HSE12+SOC gives InAlTe<sub>3</sub> (010) in P2<sub>1</sub>/c (slab thickness = 8.1 Å) a calculated band gap of 2.05 eV.
r²SCAN predicts that a neutral N vacancy defect in Sr<sub>3</sub>FeN<sub>3</sub> in P6<sub>3</sub>/m (28 atoms per supercell) has a mean outward displacement of first-shell atoms from the defect site of 0.077 Å and a maximum change in position of a host atom of 0.200 Å.
r²SCAN predicts that a substitutional Sc impurity at the Nb site (site 3 of 7) in Ti<sub>3</sub>Nb<sub>13</sub> in Amm2 (1/26 substitution) has a DOS near E<sub>F</sub> (about ±0.4 eV) of 1.401 states/eV per atom.
optB88-vdW gives Sc<sub>2</sub>AgGa<sub>2</sub> in P4/mbm (remark: doubtful: it includes the strain energy of another functional's geometry) a ΔE<sub>f</sub> of -0.53 eV atom⁻¹.
DFT-LDA gives a neutral Co interstitial in MoCo<sub>3</sub>Si<sub>5</sub> in I-4m2 (36 atoms per supercell) a DOS near E<sub>F</sub> (about ±0.4 eV) of 0.273 states/eV per atom.
DFT-LDA gives MnFeS<sub>3</sub> (010) in P2<sub>1</sub>/m (slab thickness = 8.1 Å) (remark: doubtful) a DOS near E<sub>F</sub> (about ±0.2 eV) of 0.741 states/eV per atom, a spin polarization near the Fermi level of -6.35 % and a highest spin magnetic moment among all atomic sites of 1.998 Bohr magnetons.
HISS predicts that a (010) thin film of HfCo<sub>6</sub>Zn<sub>5</sub> (roughly 12 Å in thickness, a {110} face of the cubic parent, outermost zinc substituted with lithium) has a DOS near E<sub>F</sub> (about ±0.2 eV) of 0.298 states/eV per atom, a spin polarization near the Fermi level of 2.17 % and a highest spin magnetic moment among all atomic sites of 1.905 Bohr magnetons.
r²SCAN gives the neutral Ar interstitial in thallium aluminum molybdate in P-3m1 (36 atoms per supercell, pure elements as reference) an E<sub>f</sub> of 0.95 eV.
HSE gives a neutral P-on-In antisite in In<sub>2</sub>Al<sub>2</sub>PAs<sub>3</sub> in P-4m2 (32 atoms per supercell) a mean outward displacement of first-shell atoms from the defect site of -0.087 Å and a maximum change in position of a host atom of 0.092 Å.
BEEF-vdW gives a neutral Mn-on-Cu antisite (site 1 of 2) in MnAuCu6 in P-6m2 (24-atom cell) (remark: not the ground state) a DOS near E<sub>F</sub> (about ±0.4 eV) of 0.468 states/eV per atom, a spin polarization near the Fermi level of -32.12 %, a net magnetic moment of the simulation cell (spin only) of 15.41 Bohr magnetons and a highest spin magnetic moment among all atomic sites of 3.704 Bohr magnetons.
HSE predicts that AuGaTe2 in I-42d (remark: doubtful: the gap is so narrow that the bands may be inverted) has an electron effective mass m* of 0.03 m₀.
rVV10 predicts that a neutral S vacancy (site 3 of 6) in HfZr3S6Se2 in P1 (24-atom cell) (remark: doubtful: it relaxed to a cell whose proportions differ from the given one's by over 8%) has a net magnetic moment of the simulation cell (spin only) of 1.633 Bohr magnetons and a highest spin magnetic moment among all atomic sites of 0.259 Bohr magnetons.
r²SCAN+D3(BJ) gives the neutral O interstitial in Ta<sub>4</sub>Al<sub>2</sub>CN in P-3m1 (32 atoms per supercell, pure elements as reference) an E<sub>f</sub> of -2.40 eV.
GGA-PBEsol gives CaLa2ZrO6 in P21/c (remark: without LO-TO splitting) a top zone-centre optical mode of 651 cm-1.
TM predicts that the neutral O interstitial in TiMoS<sub>3</sub>Se in R3m (24 atoms per supercell, pure elements as reference) (remark: doubtful: it includes the strain energy of another functional's geometry) has an E<sub>f</sub> of -1.73 eV.
HSE predicts that CoNi<sub>2</sub>Cu (110) in P4/mmm (slab thickness = 5.2 Å) (remark: doubtful: the run may have ended in a false, metastable or unconverged electronic or spin state) has a work function of 4.40 eV.